Computed values

Task: estimate the r²SCAN + SOC result for ScAl2B28 (space group P1).
Answer: valence-band spin-splitting energy 0.00 meV and conduction band spin-splitting energy 0.00 meV

Q: What does r²SCAN + SOC give for Cs2K3CuAs2 (space group P63/mmc)?
A: The valence-band spin-splitting energy is 0.00 meV, the spin-splitting parameter α of the valence band is 0.00 eV Å, the conduction band spin-splitting energy is 0.00 meV and the spin-splitting strength α in the conduction band is 0.00 eV Å.

Task: estimate the r²SCAN + SOC result for RbNaS (space group P4/nmm).
Answer: valence-band spin-splitting energy 0.00 meV, spin-splitting parameter α of the valence band 0.00 eV Å, conduction band spin-splitting energy 0.00 meV and spin-splitting strength α in the conduction band 0.00 eV Å

Task: estimate the r²SCAN + SOC result for SnSbF5 (space group Pbcm).
Answer: valence-band spin-splitting energy 0.00 meV, spin-splitting parameter α of the valence band 0.00 eV Å, conduction band spin-splitting energy 0.00 meV and spin-splitting strength α in the conduction band 0.00 eV Å

Task: estimate the r²SCAN + SOC result for CsTlOsO4 (space group I-4).
Answer: valence-band spin-splitting energy 12 meV, conduction band spin-splitting energy 59 meV and spin-splitting strength α in the conduction band 0.23 eV Å

Q: What does r²SCAN + SOC give for Na2ZnGeSe4 (space group I-4)?
A: The valence-band spin-splitting energy is 10 meV, the spin-splitting parameter α of the valence band is 0.18 eV Å and the conduction band spin-splitting energy is 0.00 meV.

Q: What does r²SCAN + SOC give for SrMgBiH (space group P4/nmm)?
A: The valence-band spin-splitting energy is 0.00 meV, the spin-splitting parameter α of the valence band is 0.00 eV Å, the conduction band spin-splitting energy is 0.00 meV and the spin-splitting strength α in the conduction band is 0.00 eV Å.

Q: What does r²SCAN + SOC give for Ca2SI2 (space group R-3m)?
A: The valence-band spin-splitting energy is 0.00 meV, the spin-splitting parameter α of the valence band is 0.00 eV Å, the conduction band spin-splitting energy is 0.00 meV and the spin-splitting strength α in the conduction band is 0.00 eV Å.

Q: What does r²SCAN + SOC give for ZnSnSbP (space group I2_12_12_1)?
A: The valence-band spin-splitting energy is 14 meV, the spin-splitting parameter α of the valence band is 1.7 eV Å, the conduction band spin-splitting energy is 13 meV and the spin-splitting strength α in the conduction band is 1.6 eV Å.

Q: What does r²SCAN + SOC give for Ca2SeI2 (space group R-3m)?
A: The valence-band spin-splitting energy is 0.00 meV, the spin-splitting parameter α of the valence band is 0.00 eV Å, the conduction band spin-splitting energy is 0.00 meV and the spin-splitting strength α in the conduction band is 0.00 eV Å.

Task: estimate the r²SCAN + SOC result for C2H18CdN2O12S2 (space group P-1).
Answer: valence-band spin-splitting energy 0.00 meV, spin-splitting parameter α of the valence band 0.00 eV Å, conduction band spin-splitting energy 0.00 meV and spin-splitting strength α in the conduction band 0.00 eV Å

Task: estimate the r²SCAN + SOC result for C14H13NO7 (space group P2_1).
Answer: valence-band spin-splitting energy 0.00 meV and conduction band spin-splitting energy 0.00 meV

Q: What does r²SCAN + SOC give for Cs4PoS (space group P4/mmm)?
A: The valence-band spin-splitting energy is 0.00 meV, the spin-splitting parameter α of the valence band is 0.00 eV Å, the conduction band spin-splitting energy is 0.00 meV and the spin-splitting strength α in the conduction band is 0.00 eV Å.

Q: What does r²SCAN + SOC give for Ca5SnSe6 (space group C2/m)?
A: The valence-band spin-splitting energy is 0.00 meV, the spin-splitting parameter α of the valence band is 0.00 eV Å, the conduction band spin-splitting energy is 0.00 meV and the spin-splitting strength α in the conduction band is 0.00 eV Å.

Q: What does r²SCAN + SOC give for Rb2LiSbBr6 (space group Fm-3m)?
A: The valence-band spin-splitting energy is 0.00 meV, the spin-splitting parameter α of the valence band is 0.00 eV Å, the conduction band spin-splitting energy is 0.00 meV and the spin-splitting strength α in the conduction band is 0.00 eV Å.

Q: What does r²SCAN + SOC give for SrLa2PtO6 (space group P21/c)?
A: The valence-band spin-splitting energy is 0.00 meV, the spin-splitting parameter α of the valence band is 0.00 eV Å, the conduction band spin-splitting energy is 0.00 meV and the spin-splitting strength α in the conduction band is 0.00 eV Å.

Task: estimate the r²SCAN + SOC result for C21H13N3O2 (space group P-1).
Answer: valence-band spin-splitting energy 0.00 meV, spin-splitting parameter α of the valence band 0.00 eV Å, conduction band spin-splitting energy 0.00 meV and spin-splitting strength α in the conduction band 0.00 eV Å

Task: estimate the r²SCAN + SOC result for C10H15N3O8 (space group P1).
Answer: valence-band spin-splitting energy 0.00 meV and conduction band spin-splitting energy 0.00 meV

Task: estimate the r²SCAN + SOC result for ZnSnP14 (space group Pnma).
Answer: valence-band spin-splitting energy 0.00 meV, spin-splitting parameter α of the valence band 0.00 eV Å, conduction band spin-splitting energy 0.00 meV and spin-splitting strength α in the conduction band 0.00 eV Å

Task: estimate the r²SCAN + SOC result for (N2H6)(H2PO4)2 (space group P21/c).
Answer: valence-band spin-splitting energy 0.00 meV, spin-splitting parameter α of the valence band 0.00 eV Å, conduction band spin-splitting energy 0.00 meV and spin-splitting strength α in the conduction band 0.00 eV Å

Q: What does r²SCAN + SOC give for Al7Se10 (space group R32)?
A: The valence-band spin-splitting energy is 28 meV and the conduction band spin-splitting energy is 13 meV.

Q: What does r²SCAN + SOC give for C7H10O4S2 (space group Cc)?
A: The valence-band spin-splitting energy is 3 meV and the conduction band spin-splitting energy is 0.00 meV.

Task: estimate the r²SCAN + SOC result for Cs2N2S (space group C2/c).
Answer: valence-band spin-splitting energy 0.00 meV, spin-splitting parameter α of the valence band 0.00 eV Å, conduction band spin-splitting energy 0.00 meV and spin-splitting strength α in the conduction band 0.00 eV Å

Task: estimate the r²SCAN + SOC result for C13H10Br2N2O (space group C2/c).
Answer: valence-band spin-splitting energy 0.00 meV, spin-splitting parameter α of the valence band 0.00 eV Å, conduction band spin-splitting energy 0.00 meV and spin-splitting strength α in the conduction band 0.00 eV Å

Q: What does r²SCAN + SOC give for Si2As2O7 (space group P-1)?
A: The valence-band spin-splitting energy is 0.00 meV, the spin-splitting parameter α of the valence band is 0.00 eV Å, the conduction band spin-splitting energy is 0.00 meV and the spin-splitting strength α in the conduction band is 0.00 eV Å.

Task: estimate the r²SCAN + SOC result for K2CeAg2Se4 (space group C2/m).
Answer: valence-band spin-splitting energy 0.00 meV, spin-splitting parameter α of the valence band 0.00 eV Å, conduction band spin-splitting energy 0.00 meV and spin-splitting strength α in the conduction band 0.00 eV Å

Q: What does r²SCAN + SOC give for Ba2MgH6 (space group P-3m1)?
A: The valence-band spin-splitting energy is 0.00 meV, the spin-splitting parameter α of the valence band is 0.00 eV Å, the conduction band spin-splitting energy is 0.00 meV and the spin-splitting strength α in the conduction band is 0.00 eV Å.

Task: estimate the r²SCAN + SOC result for C34H20N2O8 (space group P-1).
Answer: valence-band spin-splitting energy 0.00 meV, spin-splitting parameter α of the valence band 0.00 eV Å, conduction band spin-splitting energy 0.00 meV and spin-splitting strength α in the conduction band 0.00 eV Å

Q: What does r²SCAN + SOC give for NaCoZnH6 (space group P312)?
A: The valence-band spin-splitting energy is 0.00 meV, the spin-splitting parameter α of the valence band is 0.08 eV Å and the conduction band spin-splitting energy is 26 meV.

Task: estimate the r²SCAN + SOC result for MgHgSe2 (space group P3m1).
Answer: valence-band spin-splitting energy 0.00 meV, spin-splitting parameter α of the valence band 0.06 eV Å, conduction band spin-splitting energy 0.00 meV and spin-splitting strength α in the conduction band 0.31 eV Å

Task: estimate the r²SCAN + SOC result for Ce3CrN6 (space group Cmc2_1).
Answer: valence-band spin-splitting energy 13 meV and conduction band spin-splitting energy 29 meV

Q: What does r²SCAN + SOC give for Sr3Al2N4 (space group Pnna)?
A: The valence-band spin-splitting energy is 0.00 meV, the spin-splitting parameter α of the valence band is 0.00 eV Å, the conduction band spin-splitting energy is 0.00 meV and the spin-splitting strength α in the conduction band is 0.00 eV Å.